Compound & Case & Method & Remark & Result \\
\hline
isolated neutral F–Ir atom pair & ΔE = E$_{pair}$ − ΣE_atom, lowest electronic state identified & scalar-relativistic MP2 & not checked against measurements & interaction energy ΔE$_{int}$ at 0.2 Å 10766.0 eV; interaction energy ΔE$_{int}$ at 0.3 Å 4271.2 eV; interaction energy ΔE$_{int}$ at 0.35 Å 2842.4 eV; interaction energy ΔE$_{int}$ at 0.4 Å 1967.3 eV; interaction energy ΔE$_{int}$ at 0.45 Å 1403.8 eV; interaction energy ΔE$_{int}$ at 0.5 Å 1019.4 eV \\
isolated neutral B–C atom pair & ΔE = E$_{pair}$ − ΣE_atom, lowest electronic state identified & scalar-relativistic r2SCAN & not checked against measurements & interaction energy ΔE$_{int}$ at 0.6 Å 58.83 eV; interaction energy ΔE$_{int}$ at 0.7 Å 35.84 eV; interaction energy ΔE$_{int}$ at 0.8 Å 19.96 eV; interaction energy ΔE$_{int}$ at 0.9 Å 9.522 eV; interaction energy ΔE$_{int}$ at 1 Å 2.905 eV; interaction energy ΔE$_{int}$ at 1.1 Å -1.094 eV \\
an isolated pair of neutral As and Mo atoms & lowest electronic state found, relative to the separate atoms & scalar-relativistic MP2 & not checked against measurements & interaction energy ΔE$_{int}$ at 0.45 Å 2938.8 eV; interaction energy ΔE$_{int}$ at 0.5 Å 2152.8 eV; interaction energy ΔE$_{int}$ at 0.6 Å 1132.2 eV; interaction energy ΔE$_{int}$ at 0.7 Å 643.3 eV; interaction energy ΔE$_{int}$ at 0.8 Å 391.5 eV; interaction energy ΔE$_{int}$ at 0.9 Å 248.1 eV \\
isolated neutral K–V atom pair & ΔE = E$_{pair}$ − ΣE_atom, lowest electronic state identified & scalar-relativistic r2SCAN & not checked against measurements; r2SCAN's free V atom has a configuration that isn't the lowest in CCSD(T) & interaction energy ΔE$_{int}$ at 2.4 Å 0.127 eV; interaction energy ΔE$_{int}$ at 2.6 Å -0.239 eV \\
isolated neutral Ag–Au atom pair & ΔE = E$_{pair}$ − ΣE_atom, lowest electronic state identified & scalar-relativistic MP2 & not checked against measurements & interaction energy ΔE$_{int}$ at 0.9 Å 466.9 eV; interaction energy ΔE$_{int}$ at 1 Å 296.6 eV; interaction energy ΔE$_{int}$ at 1.1 Å 191.3 eV; interaction energy ΔE$_{int}$ at 1.2 Å 124.6 eV; interaction energy ΔE$_{int}$ at 1.3 Å 80.61 eV; interaction energy ΔE$_{int}$ at 1.4 Å 51.78 eV \\
isolated neutral K–Zr atom pair & ΔE = E$_{pair}$ − ΣE_atom, lowest electronic state identified & scalar-relativistic r2SCAN & not checked against measurements & interaction energy ΔE$_{int}$ at 0.25 Å 8207.0 eV; interaction energy ΔE$_{int}$ at 0.3 Å 5403.5 eV; interaction energy ΔE$_{int}$ at 0.35 Å 3771.2 eV; interaction energy ΔE$_{int}$ at 0.4 Å 2635.3 eV; interaction energy ΔE$_{int}$ at 0.45 Å 1872.9 eV; interaction energy ΔE$_{int}$ at 0.5 Å 1374.8 eV \\
an isolated pair of neutral Fe and Y atoms & lowest electronic state found, relative to the separate atoms & scalar-relativistic CCSD(T) & not checked against measurements; less sure, as one determinant describes the pair poorly & interaction energy ΔE$_{int}$ at 1.4 Å 10.78 eV; interaction energy ΔE$_{int}$ at 1.5 Å 5.625 eV; interaction energy ΔE$_{int}$ at 1.8 Å 0.305 eV; interaction energy ΔE$_{int}$ at 2 Å 0.485 eV \\
isolated neutral P–Zr atom pair & ΔE = E$_{pair}$ − ΣE_atom, lowest electronic state identified & scalar-relativistic ωB97M-V & not checked against measurements & interaction energy ΔE$_{int}$ at 0.5 Å 1164.3 eV; interaction energy ΔE$_{int}$ at 0.6 Å 658.5 eV; interaction energy ΔE$_{int}$ at 0.7 Å 406.9 eV; interaction energy ΔE$_{int}$ at 0.8 Å 265.8 eV; interaction energy ΔE$_{int}$ at 0.9 Å 174.6 eV; interaction energy ΔE$_{int}$ at 1 Å 113.5 eV \\
isolated neutral Rb–Re atom pair & ΔE = E$_{pair}$ − ΣE_atom, lowest electronic state identified & scalar-relativistic CCSD(T) & not checked against measurements; lacks spin-orbit coupling, which matters here & interaction energy ΔE$_{int}$ at 1.1 Å 146.8 eV; interaction energy ΔE$_{int}$ at 1.2 Å 95.36 eV; interaction energy ΔE$_{int}$ at 1.3 Å 62.93 eV; interaction energy ΔE$_{int}$ at 1.4 Å 42.09 eV; interaction energy ΔE$_{int}$ at 1.5 Å 28.25 eV; interaction energy ΔE$_{int}$ at 1.6 Å 18.90 eV \\
isolated neutral P–Pd atom pair & ΔE = E$_{pair}$ − ΣE_atom, lowest electronic state identified & scalar-relativistic MP2 & not checked against measurements & interaction energy ΔE$_{int}$ at 0.25 Å 7490.0 eV; interaction energy ΔE$_{int}$ at 0.3 Å 4955.2 eV; interaction energy ΔE$_{int}$ at 0.35 Å 3452.0 eV; interaction energy ΔE$_{int}$ at 0.4 Å 2427.6 eV; interaction energy ΔE$_{int}$ at 0.45 Å 1734.6 eV; interaction energy ΔE$_{int}$ at 0.5 Å 1271.6 eV \\
isolated neutral B–Ar atom pair & ΔE = E$_{pair}$ − ΣE_atom, lowest electronic state identified & scalar-relativistic PBE0 & not checked against measurements & interaction energy ΔE$_{int}$ at 0.7 Å 114.3 eV; interaction energy ΔE$_{int}$ at 0.8 Å 73.33 eV; interaction energy ΔE$_{int}$ at 0.9 Å 46.07 eV; interaction energy ΔE$_{int}$ at 1 Å 28.84 eV; interaction energy ΔE$_{int}$ at 1.1 Å 18.21 eV; interaction energy ΔE$_{int}$ at 1.2 Å 11.71 eV \\
isolated neutral Nb–Ag atom pair & ΔE = E$_{pair}$ − ΣE_atom, lowest electronic state identified & scalar-relativistic Hartree-Fock & not checked against measurements & interaction energy ΔE$_{int}$ at 1.3 Å 56.14 eV; interaction energy ΔE$_{int}$ at 1.4 Å 37.76 eV; interaction energy ΔE$_{int}$ at 1.5 Å 25.89 eV; interaction energy ΔE$_{int}$ at 1.6 Å 18.05 eV; interaction energy ΔE$_{int}$ at 1.8 Å 8.878 eV; interaction energy ΔE$_{int}$ at 2 Å 4.271 eV \\
isolated neutral Rb–Tl atom pair & ΔE = E$_{pair}$ − ΣE_atom, lowest electronic state identified & scalar-relativistic LDA & not checked against measurements & interaction energy ΔE$_{int}$ at 0.35 Å 10175.1 eV; interaction energy ΔE$_{int}$ at 0.4 Å 7023.6 eV; interaction energy ΔE$_{int}$ at 0.45 Å 4940.5 eV; interaction energy ΔE$_{int}$ at 0.5 Å 3517.8 eV; interaction energy ΔE$_{int}$ at 0.6 Å 1911.3 eV; interaction energy ΔE$_{int}$ at 0.7 Å 1121.3 eV \\
isolated neutral Ne–Os atom pair & ΔE = E$_{pair}$ − ΣE_atom, lowest electronic state identified & scalar-relativistic MP2 & not checked against measurements; lacks spin-orbit coupling, which matters here & interaction energy ΔE$_{int}$ at 2.6 Å 0.255 eV; interaction energy ΔE$_{int}$ at 2.8 Å 0.136 eV; interaction energy ΔE$_{int}$ at 3 Å 0.067 eV \\
isolated neutral Co–Rb atom pair & ΔE = E$_{pair}$ − ΣE_atom, lowest electronic state identified & scalar-relativistic CCSD(T) & not checked against measurements & interaction energy ΔE$_{int}$ at 1.4 Å 16.58 eV; interaction energy ΔE$_{int}$ at 1.5 Å 10.66 eV; interaction energy ΔE$_{int}$ at 1.6 Å 7.093 eV; interaction energy ΔE$_{int}$ at 1.8 Å 3.099 eV; interaction energy ΔE$_{int}$ at 2 Å 1.267 eV; interaction energy ΔE$_{int}$ at 2.2 Å 0.343 eV \\
isolated neutral Rb–W atom pair & ΔE = E$_{pair}$ − ΣE_atom, lowest electronic state identified & scalar-relativistic MP2 & not checked against measurements & interaction energy ΔE$_{int}$ at 0.6 Å 1681.1 eV; interaction energy ΔE$_{int}$ at 0.7 Å 951.2 eV; interaction energy ΔE$_{int}$ at 0.8 Å 572.6 eV; interaction energy ΔE$_{int}$ at 0.9 Å 356.1 eV; interaction energy ΔE$_{int}$ at 1 Å 225.3 eV \\
isolated neutral Ca–Sb atom pair & ΔE = E$_{pair}$ − ΣE_atom, lowest electronic state identified & scalar-relativistic Hartree-Fock & not checked against measurements & interaction energy ΔE$_{int}$ at 2 Å 6.327 eV; interaction energy ΔE$_{int}$ at 2.2 Å 3.570 eV; interaction energy ΔE$_{int}$ at 2.4 Å 1.764 eV; interaction energy ΔE$_{int}$ at 2.6 Å 0.514 eV \\
isolated neutral Mg–Ni atom pair & ΔE = E$_{pair}$ − ΣE_atom, lowest electronic state identified & scalar-relativistic LDA & not checked against measurements & interaction energy ΔE$_{int}$ at 1 Å 48.83 eV; interaction energy ΔE$_{int}$ at 1.1 Å 29.16 eV; interaction energy ΔE$_{int}$ at 1.2 Å 17.55 eV; interaction energy ΔE$_{int}$ at 1.3 Å 10.55 eV; interaction energy ΔE$_{int}$ at 1.4 Å 6.182 eV; interaction energy ΔE$_{int}$ at 1.5 Å 3.377 eV \\
an isolated pair of neutral Cs atoms & lowest electronic state found, relative to the separate atoms & scalar-relativistic PBE0 & not checked against measurements & interaction energy ΔE$_{int}$ at 2.4 Å 4.978 eV; interaction energy ΔE$_{int}$ at 2.6 Å 2.799 eV; interaction energy ΔE$_{int}$ at 2.8 Å 1.596 eV; interaction energy ΔE$_{int}$ at 3 Å 0.914 eV; interaction energy ΔE$_{int}$ at 3.25 Å 0.419 eV; interaction energy ΔE$_{int}$ at 3.5 Å 0.107 eV \\
an isolated pair of neutral Rb and In atoms & lowest electronic state found, relative to the separate atoms & scalar-relativistic LDA & not checked against measurements & interaction energy ΔE$_{int}$ at 1.3 Å 64.48 eV; interaction energy ΔE$_{int}$ at 1.4 Å 44.54 eV; interaction energy ΔE$_{int}$ at 1.5 Å 30.97 eV; interaction energy ΔE$_{int}$ at 1.6 Å 21.64 eV; interaction energy ΔE$_{int}$ at 1.8 Å 10.69 eV; interaction energy ΔE$_{int}$ at 2 Å 5.272 eV \\
isolated neutral C–Sc atom pair & ΔE = E$_{pair}$ − ΣE_atom, lowest electronic state identified & scalar-relativistic PBE0 & not checked against measurements & interaction energy ΔE$_{int}$ at 0.8 Å 61.03 eV; interaction energy ΔE$_{int}$ at 0.9 Å 33.85 eV; interaction energy ΔE$_{int}$ at 1 Å 18.27 eV; interaction energy ΔE$_{int}$ at 1.1 Å 9.362 eV; interaction energy ΔE$_{int}$ at 1.2 Å 4.171 eV; interaction energy ΔE$_{int}$ at 1.3 Å 1.012 eV \\
an isolated pair of neutral Li and Be atoms & lowest electronic state found, relative to the separate atoms & scalar-relativistic PBE0 & not checked against measurements & interaction energy ΔE$_{int}$ at 1.2 Å 5.599 eV; interaction energy ΔE$_{int}$ at 1.3 Å 4.227 eV; interaction energy ΔE$_{int}$ at 1.4 Å 3.110 eV; interaction energy ΔE$_{int}$ at 1.5 Å 2.222 eV; interaction energy ΔE$_{int}$ at 1.6 Å 1.534 eV; interaction energy ΔE$_{int}$ at 1.8 Å 0.646 eV \\
an isolated pair of neutral Ar and K atoms & lowest electronic state found, relative to the separate atoms & scalar-relativistic PBE0 & not checked against measurements & interaction energy ΔE$_{int}$ at 1 Å 95.50 eV; interaction energy ΔE$_{int}$ at 1.1 Å 67.00 eV; interaction energy ΔE$_{int}$ at 1.2 Å 49.19 eV; interaction energy ΔE$_{int}$ at 1.3 Å 36.99 eV; interaction energy ΔE$_{int}$ at 1.4 Å 27.23 eV; interaction energy ΔE$_{int}$ at 1.5 Å 19.99 eV \\
isolated neutral Ni–Ba atom pair & ΔE = E$_{pair}$ − ΣE_atom, lowest electronic state identified & scalar-relativistic MP2 & not checked against measurements & interaction energy ΔE$_{int}$ at 0.45 Å 3122.7 eV; interaction energy ΔE$_{int}$ at 0.5 Å 2227.7 eV; interaction energy ΔE$_{int}$ at 0.6 Å 1219.0 eV; interaction energy ΔE$_{int}$ at 0.7 Å 713.8 eV; interaction energy ΔE$_{int}$ at 0.8 Å 423.2 eV; interaction energy ΔE$_{int}$ at 0.9 Å 249.8 eV \\
isolated neutral Ar–Co atom pair & ΔE = E$_{pair}$ − ΣE_atom, lowest electronic state identified & scalar-relativistic Hartree-Fock & not checked against measurements & interaction energy ΔE$_{int}$ at 1.8 Å 4.984 eV; interaction energy ΔE$_{int}$ at 2 Å 2.884 eV; interaction energy ΔE$_{int}$ at 2.2 Å 1.793 eV; interaction energy ΔE$_{int}$ at 2.4 Å 1.170 eV; interaction energy ΔE$_{int}$ at 2.6 Å 0.780 eV; interaction energy ΔE$_{int}$ at 2.8 Å 0.521 eV \\
isolated neutral N–Pt atom pair & ΔE = E$_{pair}$ − ΣE_atom, lowest electronic state identified & scalar-relativistic PBE0 & not checked against measurements & interaction energy ΔE$_{int}$ at 0.2 Å 8552.5 eV; interaction energy ΔE$_{int}$ at 0.25 Å 5270.6 eV; interaction energy ΔE$_{int}$ at 0.3 Å 3433.9 eV; interaction energy ΔE$_{int}$ at 0.35 Å 2302.1 eV; interaction energy ΔE$_{int}$ at 0.4 Å 1594.3 eV; interaction energy ΔE$_{int}$ at 0.45 Å 1138.6 eV \\
isolated neutral Cu–In atom pair & ΔE = E$_{pair}$ − ΣE_atom, lowest electronic state identified & scalar-relativistic r2SCAN & not checked against measurements & interaction energy ΔE$_{int}$ at 0.7 Å 649.4 eV; interaction energy ΔE$_{int}$ at 0.8 Å 397.1 eV; interaction energy ΔE$_{int}$ at 0.9 Å 250.2 eV; interaction energy ΔE$_{int}$ at 1 Å 158.9 eV; interaction energy ΔE$_{int}$ at 1.1 Å 100.1 eV; interaction energy ΔE$_{int}$ at 1.2 Å 62.80 eV \\
an isolated pair of neutral Ge and Ta atoms & lowest electronic state found, relative to the separate atoms & scalar-relativistic MP2 & not checked against measurements; lacks spin-orbit coupling, which matters here & interaction energy ΔE$_{int}$ at 1.6 Å 9.686 eV; interaction energy ΔE$_{int}$ at 1.8 Å 1.449 eV; interaction energy ΔE$_{int}$ at 2 Å -1.873 eV; interaction energy ΔE$_{int}$ at 2.2 Å -2.997 eV \\
isolated neutral Cr–Sn atom pair & ΔE = E$_{pair}$ − ΣE_atom, lowest electronic state identified & scalar-relativistic MP2 & not checked against measurements; less sure, as one determinant describes the pair poorly & interaction energy ΔE$_{int}$ at 1.3 Å 47.18 eV \\
isolated neutral Na–Si atom pair & ΔE = E$_{pair}$ − ΣE_atom, lowest electronic state identified & scalar-relativistic Hartree-Fock & not checked against measurements & interaction energy ΔE$_{int}$ at 2.4 Å -0.674 eV \\
isolated neutral Mn–Tc atom pair & ΔE = E$_{pair}$ − ΣE_atom, lowest electronic state identified & scalar-relativistic ωB97M-V & not checked against measurements & interaction energy ΔE$_{int}$ at 2 Å 0.355 eV \\
isolated neutral Li–Ir atom pair & ΔE = E$_{pair}$ − ΣE_atom, lowest electronic state identified & scalar-relativistic MP2 & not checked against measurements; lacks spin-orbit coupling, which matters here & interaction energy ΔE$_{int}$ at 1.3 Å 5.661 eV; interaction energy ΔE$_{int}$ at 1.4 Å 3.314 eV; interaction energy ΔE$_{int}$ at 1.5 Å 1.615 eV; interaction energy ΔE$_{int}$ at 1.6 Å 0.372 eV; interaction energy ΔE$_{int}$ at 1.8 Å -1.299 eV; interaction energy ΔE$_{int}$ at 2 Å -2.130 eV \\